Q: What does HSE06 ΔSCF on r2SCAN+rVV10 geometries give for a surface Hf atom (bonded to 4 O and 2 F, and to O of the adsorbate; 0.9 Å below the adsorbate-free surface's top heavy atom) beside intact adsorbed hexafluoroacetylacetone (enol) on monoclinic HfO$_2$ with a fluorinated (001) face carrying bridging fluorine at an areal density of 7.6 nm⁻² (0.95 nm⁻² coverage) (remark: its lab check passed, but had no case like this; one of several forms of this termination; the surface is metastable, as it has a lower form; its calibration, in a metal, may not carry over; at best metastable, as a reacted form is lower; less sure for a transition metal in a compound)?
A: The binding energy E$_b$ of the hafnium 4f7/2 level with respect to the vacuum level of the surface without adsorbates (calibrated to one measured line) is 22.51 eV.